DFT results

formula  space group  method  ⟨mh*⟩ [m_0]
trigonal CdSb2O6  P-31m  PBE, averaged at 300 K  4.52